With r2SCAN meta-GGA, we obtain for Sr3ScHf2O9 (space group P-3m1) a saturation magnetisation μ_0M_s of 0.056 T and a spin polarization at EF of -85 %.